Calculated properties

Nd2Ge3O9 (space group P-1)
functional: DFT (r2SCAN)
holes' distance to the next band at their edge: 0.36 eV
holes' least distance to the next band, among the states near their edge: 0.19 eV
distance from the holes' edge to the other spin's: 0.00 eV

La2SiO4Te (space group Pbcm)
functional: the study of doping limits (r2SCAN, against HSE06's band edges)
p-type doping limit above the valence-band top: -0.08 eV
n-type doping limit below the conduction-band bottom: 0.91 eV